Simulation summary

With DFT-r2SCAN, we obtain for Hf on Be's site in wurtzite BeO (space group P63mc) a distance from the Hf atom to its nearest neighbour, O (charge +2) of 1.90 Å, a displacement of the Hf atom from the lattice site (charge +2) of 0.15 Å, a distance from the Hf atom to its nearest neighbour, O (charge +1) of 1.94 Å, a displacement of the Hf atom from the lattice site (charge +1) of 0.24 Å, a distance from the Hf atom to its nearest neighbour, O (charge 0) of 2.01 Å and a displacement of the Hf atom from the lattice site (charge 0) of 0.31 Å.
With r2SCAN+rVV10, we obtain for an I atom (bonded to Si) of intact adsorbed SiH2I2 on (111)-oriented CoSi<sub>2</sub> with a bare surface ending in the atomic planes Si, Co, Si (coverage = 0.91/nm2) (remark: at best metastable, as a reacted form is lower) a bond length I-Si of 2.42 Å and a height above the adsorbate-free surface's top heavy atom of 3.6 Å.
With B2GP-PLYP-D3(BJ)//ωB97X-D3(BJ), we obtain for the gas-phase dissociative electron attachment e⁻ + MoSCl3 → MoSCl2 + Cl⁻ (remark: not checked against measurements; spin-contaminated) a thermochemical threshold energy at 0 K of 0.14 eV.
Calculations on free-standing defect-free H-phase MoS<sub>2</sub> monolayer with one Pd adatom, at 2% biaxial tensile strain (at the saddle point for penetration through the sheet) with r2SCAN+rVV10 yield a deformation energy of the sheet of 6.07 eV.